Simulation summary

According to DFT-r2SCAN, Zn(OH)F (zinc hydroxyfluoride) (Cc, #9) has a static εr of 5.

According to a learned potential, quasi-harmonic to first order, on a structure that the potential relaxed and DFT didn't, BaIr4As12 (Im-3) has a thermal expansion coefficient along the c axis at 300 K from a machine-learned potential of 6.6 ppm/K.

At the r2SCAN+rVV10 level, Ti2Au2Cd9 (I4/mmm) shows a maximum plasma frequency over all directions of 6.60 eV and a plasma frequency anisotropy (ωp,max − ωp,min) of 2.17 eV.

At the DFT-r2SCAN level, Hf₃SrP₄ (R-3m, #166) shows a net spin moment of 0.0 μB per atom.

At the DFT-r2SCAN level, GaLaGe₇ (Amm2, #38) shows a net spin moment of 0.0 μB per atom.

According to r2SCAN+rVV10, BiHgLi₆ (P-6m2, #187) has a flat-surface absorptance averaged over the solar spectrum of 58 %, a plasmonic quality factor −ε1/ε2 at 555 nm of 0.00, a reflectance at 555 nm of 33 %, a luminous transmittance in daylight (10 nm film) of 49 %, a polarised reflectance contrast ΔR at 555 nm of 8 points and an intermediate principal plasma energy normalized to the largest of 1.

According to r2SCAN, quasi-harmonic to first order, RhYB₄ (Cmmm, #65) has a mean linear thermal expansion coefficient at 300 K from r2SCAN of 6.7 ppm/K, a r2SCAN average linear TEC in the range 300–1000 K of 8.4 ppm/K, a r2SCAN-calculated mean Grüneisen constant at 300 K of 1.53, a thermal pressure coefficient αK_T at 300 K calculated with r²SCAN of 4.25 MPa/K, a coefficient of thermal expansion αa in the a direction at 300 K calculated with r2SCAN of 5.0 ppm/K and a r2SCAN lattice thermal expansion coefficient (1/b)(db/dT) at 300 K of 5.4 ppm/K.

At the DFT-HSE06 level, MnCl₃ (manganese(III) chloride) (R-3c, #167) shows a calculated minimum vertical gap between the valence and conduction bands of 0.37 eV.